gas-phase dissociative ionization e⁻ + SnH3(NHMe) → SnH2(NHMe) + H⁺ + 2 e⁻
functional: r²SCAN-D4//ωB97X-D3(BJ)
remark: not checked against measurements
thermochemical threshold energy at 0 K: 16.46 eV

the reaction SiFI2* → SiFI* + I* on Si-terminated hexagonal MoSi2(10-11)
functional: harmonic transition-state theory on r²SCAN+rVV10//rev-vdW-DF2
remark: the same calculation in rev-vdW-DF2 missed its lab check on barriers; an adsorbate has partly split; the surface itself rearranges
log10 of the forward rate constant in s⁻¹ (200 °C): 11.2
log10 of the forward rate constant in s⁻¹ (300 °C): 11.4
log10 of the forward rate constant in s⁻¹ (400 °C): 11.6

unsupported (001) nanosheet comprising 6 cationic layers of orthorhombic Pca21-HfO2, polar axis c, with 1 × (Cl⁻ added on the positive face and H⁺ added on the negative face) per 26 Å² cell
functional: one-shot HSE06 on r²SCAN+rVV10 orbitals and geometries
remark: not checked against measurements; sensitive to the arrangement of H; the k-mesh can miss a band edge
ionisation energy (polarization's positive face): 7.59 eV
ionisation energy (polarization's negative face): 7.19 eV
electron affinity (polarization's positive face): 2.60 eV
electron affinity (polarization's negative face): 2.20 eV
computed band gap (counting any surface states): 4.99 eV

hydroxyl-covered (0001) face of alpha-Al2O3 bearing 15.3 bridged OH groups per square nanometre, C atom (bonded to 3 H and C; one of 4 alike) of intact adsorbed Zr(NEtMe)4, coverage 0.73 per nm²
functional: HSE06 ΔSCF on r²SCAN+rVV10 geometries
remark: not checked against measurements
core-level C 1s binding-energy shift (relative to C bonded to 3 H and C in gaseous Zr(NEtMe)4): -1.09 eV

gaseous PtI4
functional: PBE0-D3(BJ)
remark: a species has a lower, rearranged form
dipole moment: 0.07 D
HOMO energy: -7.20 eV
computed HOMO-LUMO gap: 1.61 eV
zero-point energy: 5.9 kJ/mol
standard entropy at 298 K: 448 J/(mol K)
harmonic wavenumber of the strongest infrared band: 227 cm-1

Sb substituting for S in free-standing monolayer 2H-WS2
functional: r²SCAN+rVV10
remark: a lower bound, as the guest's own compounds aren't counted; not checked against measurements
formation energy when neutral (W-rich, with Sb from solid Sb): 1.62 eV
formation energy when neutral (S-rich, with Sb from solid Sb): 2.89 eV

tetragonal (P42/nmc) HfO2 with La on 6.25% of the cation sites, Gd on 6.25% of the cation sites and compensating vacancies on 3.12% of the O sites, stress-free, one quasi-random Hf28La2Gd2O62 cell
functional: hybrid DFT (HSE06)
remark: not checked against measurements; the tetragonal cell is distorted, and is tetragonal only on average; 4f levels left out
computed band gap (counting any defect levels): 5.85 eV

amorphous SiO2 with 4.1 OH/nm², reaction OH* + CF3COOH → O2CCF3* + H2O (surface group's replacement), 1.45 nm² cell
functional: RPBE//r²SCAN+rVV10
remark: not checked against measurements; one patch of a glass that a learned potential made
adsorption energy before reaction (negative if bound): -0.09 eV
reaction energy (from the separated reactants to the separated products): 0.26 eV
reaction energy (from the separated reactants to the separated products, at the best site found): 0.26 eV
reaction energy (from the separated reactants to the adsorbed products, before desorption): 0.06 eV
desorption energy of the gaseous product: 0.21 eV

amorphous Ga-Zn-O with Ga:Zn = 1:2, O atom (neighbours Ga at 1.86 Å (which has 3 O), Zn at 2.01 Å (4 O), Zn at 2.02 Å (4 O), Zn at 2.05 Å (4 O); 3.18 Å from the defect) at an O vacancy (charge +1; the missing O was bonded to 3 Ga; nearest metals Ga at 1.6 Å, Ga at 1.9 Å, Ga at 2.4 Å, Zn at 3.5 Å and Zn at 3.7 Å)
functional: LAK on r²SCAN geometries
remark: not checked against measurements; a learned potential made the glass; this form is never the stable one in HSE06
isotropic ¹⁷O hyperfine coupling: -49.4 MHz
principal ¹⁷O hyperfine value (smallest in size): -33.5 MHz
principal ¹⁷O hyperfine value (middle in size): -34.2 MHz
principal ¹⁷O hyperfine value (largest in size): -80.6 MHz

gaseous HNEtMe, name: ethylmethylamine
functional: ωB97M-V//ωB97X-D3(BJ)
change in the cation's energy on relaxing from the neutral's geometry: -0.68 eV

a 6-atom Pt cluster on bare TaC(100), unreacted with the surface
functional: r²SCAN+rVV10
remark: this method missed its lab check
energy of the heaped or upright form less the flat-lying form: -0.22 eV

H/CoSi2(110) adlayer system with atomic H on the mixed Co/Si termination, 1.21 nm² cell
functional: harmonic free energies on optB88-vdW//rev-vdW-DF2
remark: not checked against measurements; rough, and ignores reactions
equilibrium coverage (200 °C, under 10 Pa of H2): 0.0 per nm²
equilibrium coverage (300 °C, under 10 Pa of H2): 0.0 per nm²
equilibrium coverage (400 °C, under 10 Pa of H2): 0.0 per nm²

wurtzite Al0.67Sc0.33N with Ga on 50% of the cation sites, stress-free, one quasi-random Ga24Sc16Al8N48 cell
functional: r²SCAN+rVV10
effective coordination number of Ga: 4.0
mean bond length of Ga: 1.960 Å
effective coordination number of Al: 4.0
mean bond length of Al: 1.903 Å
effective coordination number of Sc: 4.0
mean bond length of Sc: 2.076 Å

gaseous BMe(NSi2H6), name: (disilylamido)(methyl)boron
functional: ωB97M-V//ωB97X-D3(BJ)
remark: not checked against measurements
adiabatic electron affinity (the anion is rearranged): 2.14 eV

diamond-cubic Ge [Fd-3m], B on Ge's site next to a vacancy of Ge, at the measured lattice, charge 0, spin 1/2, about Cs symmetry, nucleus: Ge with 4 Ge at 2.45 to 2.48 Å, 5.95 Å from the atom with the most spin, mean of 2 alike
functional: DD-PBE0 on HSE06 geometries
remark: sensitive to the k-mesh; rough, as it's sensitive to the k-mesh; the isotropic part lacks core polarization
isotropic ⁷³Ge hyperfine coupling a: -17.2 MHz
axial ⁷³Ge hyperfine coupling b (A∥ = a + 2b): -1.21 MHz

amorphous indium gallium zinc oxide with an atomic ratio of In:Ga:Zn = 10:1:1, O atom (bonded to 3 In and 1 Zn at 1.99 to 2.28 Å) (the higher in coupling of 2 such), defect-free, quenched sample 2
functional: DFT (r2SCAN)
remark: such values missed their lab check; a learned potential made the glass
quadrupole coupling C_Q of ¹⁷O: 2.50 MHz
field-gradient asymmetry η: 0.44

the reaction CH2* + O* → CH* + OH* on Mo(321)
functional: harmonic transition-state theory on r²SCAN+rVV10//rev-vdW-DF2
remark: the same calculation in rev-vdW-DF2 missed its lab check on barriers
log10 of the forward rate constant in s⁻¹ (200 °C, per site at unit coverages): 2.4
log10 of the forward rate constant in s⁻¹ (300 °C, per site at unit coverages): 4.2
log10 of the forward rate constant in s⁻¹ (400 °C, per site at unit coverages): 5.4
log10 of the backward rate constant in s⁻¹ (300 °C, per site at unit coverages): 5.5

N-doped 4H-SiC (P6₃mc, 1.0×10²¹ cm⁻³, 2.08% of Si sites substituted), periodic array of neutral dopants, site beside 4 C (hexagonal), at the undoped r2SCAN lattice, site symmetry 3m, no spin-orbit coupling
functional: LAK on r²SCAN geometries
remark: not checked against measurements; another form is close in energy, and other methods may prefer it
computed mean energy of the lowest minority-spin impurity band in the gap (above the valence band edge): 0.30 eV
computed bottom of the lowest minority-spin impurity band in the gap (above the valence band edge): 0.15 eV
computed top of the lowest minority-spin impurity band in the gap (above the valence band edge): 0.50 eV
filling of the lowest minority-spin impurity band in the gap: 100 %
share on N of the lowest minority-spin impurity band in the gap: 23 %
share on N's neighbors of the lowest minority-spin impurity band in the gap: 26 %

O2 as a molecular interstitial in an amorphous InGaZnO4 matrix, at a site beside a void where it rests at charge 0 as a triplet O2 molecule, with O bonded to no metal, and O bonded to no metal
functional: DFT (r2SCAN)
remark: a learned potential made the glass; not checked against measurements, and a related check on crystals missed; one site in one model
effective correlation energy U: 0.84 eV

the gas-phase dissociative ionization e⁻ + SiF2ClI → SiF2Cl⁺ + I + 2 e⁻
functional: CCSD(T)//ωB97X-D3(BJ)
remark: not checked against measurements
thermochemical threshold energy at 0 K: 11.79 eV

a single Pt adatom on Pt(111) with a quarter monolayer of O
functional: transition-state theory on RPBE
remark: not checked against measurements; the adatom is metastable, as it's lower once it enters or rearranges the surface; the added element's arrangement is assumed; the prefactor is assumed, and may be tenfold off
rate per path of hopping in the easiest direction (25 °C): 1.5 s⁻¹
rate per path of hopping in the easiest direction (100 °C): 630 s⁻¹
rate per path of hopping in the easiest direction (250 °C): 690000 s⁻¹
rate per path of hopping in the easiest direction (400 °C): 3.6e+07 s⁻¹

aqueous cleavage of the Si-B bond of SiH2(OH)-BH3⁻ (a cluster model of boron-doped silicon) by HF2⁻, 3 further explicit waters, etchant at 1 mol/L, direct path with no adduct
functional: PBE0-D3(BJ)/SMD//B3LYP-D4
remark: this method missed its lab check; the change with temperature is unreliable; continuum solvation is poor at so high a charge
log10 of the Eyring rate per bond in s⁻¹ (80 °C, 1 mol/L of etchant): -4.5

gaseous FeO(OH)2, name: dihydroxooxoiron
functional: r²SCAN-D4//ωB97X-D3(BJ)
electronic energy of the triplet relative to the quintet: 0.23 eV

gas-phase DI channel e⁻ + WO2H → 2e⁻ + W(O)H⁺ + O
functional: ωB97M-V//ωB97X-D3(BJ)
remark: not checked against measurements
thermochemical threshold energy at 0 K: 15.15 eV

lone potassium adatom on suspended monolayer 1H-WSe2 with one W vacancy and its entire first Se coordination shell of six atoms also vacant
functional: HSE06+rVV10 on r²SCAN+rVV10 geometries
remark: the same calculation in r2SCAN+rVV10 missed its lab check; the empty opening is metastable
binding energy (at its deepest site, against the free atom, positive if bound): 3.47 eV
energy relative to the free atom (at the transition state for passing through): -2.72 eV
energy relative to an adatom on the pristine sheet (at its deepest site): -2.33 eV
energy relative to an adatom on the pristine sheet (at the transition state for passing through): -1.57 eV

gallium(III) arsenide, Mo(Ga), charge -1, no free-carrier scattering, 1e20 defects/cm³
functional: PBEsol (partly with r²SCAN force constants) + T-matrix and Boltzmann transport
remark: the same calculation in r2SCAN missed its lab check on dopants that give free carriers; the defect's scattering is probably a little low; the change in the bonds probably reaches beyond the atoms calculated; from a small supercell, whose images affect the defect strongly; sensitive to a small gap between the defect's levels
lattice thermal conductivity at 300 K (free paths limited by boundaries to 20 nm): 5.33 W/(m K)
lattice thermal conductivity at 300 K (free paths limited by boundaries to 100 nm): 10.8 W/(m K)
lattice thermal conductivity at 300 K (free paths limited by boundaries to 1000 nm): 19.7 W/(m K)

interstitial O at the Σ3 (112)[1-10] symmetric tilt grain boundary in CsCl-type RhAl, one solute atom per 0.87 nm²
functional: RPBE
remark: not checked against measurements
segregation energy from an interstitial site in bulk RhAl (negative if bound) (most stable site): -1.56 eV

amorphous indium gallium zinc oxide with an atomic ratio of In:Ga:Zn = 1:2:1, Ga atom (neighbours O at 1.83, 1.87 and 1.91 Å; H at 1.53 Å; nearest metal Ga at 3.13 Å; 1.53 Å from the defect) at an O vacancy holding one H (charge -1; as H on metal; the missing O was bonded to 1 In, 2 Ga and 1 Zn; nearest metals Ga at 1.6 Å, In at 1.8 Å, Ga at 2.1 Å, Zn at 2.6 Å and Zn at 3.6 Å)
functional: LAK ΔSCF on r²SCAN geometries
remark: not checked against measurements; a learned potential made the glass; metals trap two of the electrons, and in HSE06 such forms are almost never as stable as charge +1; without the cell's charged background, about 0.2 eV higher per unit of positive charge
core-level Ga 2p binding-energy shift (relative to its element's mean in the defect-free film): -0.62 eV

amorphous SiOCN with 11% H (modelled as Si40O40N18C10H14), reaction Si-O + HF → Si-F + H-O of one molecule with one Si-O bond, at one 1.65 Å bond picked for a low transition state, with the attacked Si bonded to 1 O, 2 N and 1 C, and the leaving O to 2 Si at an angle of 121° to the bond
functional: PBE0-D3(BJ) on r²SCAN+rVV10 geometries
remark: the glass is a bond-switching model; the highest of 2 saddles
computed gap of the cell at Γ (at the transition state): 6.03 eV

gaseous SbO2⁺, triplet, cation of: antimony dioxide
functional: B2GP-PLYP-D3(BJ)//ωB97X-D3(BJ)
remark: the singlet is spin-contaminated, so the true gap is probably about twice this; a ground state's spin is unsure
electronic energy of the singlet relative to the triplet: 0.05 eV

β-Si3N4(0001) termination carrying 6.0 NH2 + 6.0 NH per nm², Ru atom (in C7H9Ru; bonded to 5 C, and to 2 N of the surface) of the adsorbed product of the step N-H* + Ru(EtCp)2 → N-Ru(EtCp)* + EtCpH, coverage 0.67 per nm²
functional: r²SCAN ΔSCF on r²SCAN+rVV10 geometries
remark: its lab check passed, but had no case like this; its calibration, in a metal, may not carry over; the product may have lower forms; less sure for a transition metal in a compound
core-level Ru 3d5/2 binding energy (from the vacuum level of the adsorbate-free surface, calibrated to one measured line): 284.23 eV

amorphous In-Ga-O with In:Ga = 3:1, In atom (bonded to 6 O at 2.10 to 2.33 Å), defect-free, quenched sample 2
functional: DFT (r2SCAN)
remark: such values missed their lab check, which had only other elements; a learned potential made the glass
quadrupole coupling C_Q of ¹¹⁵In: -158 MHz
field-gradient asymmetry η: 0.81